DFT results

Formula & Space group & Method & Mean atomic volume [Å3/atom] \\
\hline
Mo$_4$W$_8$V & R-3m & PET-OMat-S (machine-learned potential) & 15.8 \\
Ru3CuAl2 & P-3m1 & GGA-PBEsol & 12.9 \\
Al$_9$NiTi$_2$Pt$_3$ & R3 & SevenNet-l3i5 (machine-learned potential) & 16.5 \\
AlSc$_4$SeS$_2$ & P2/m & HISS & 19.3 \\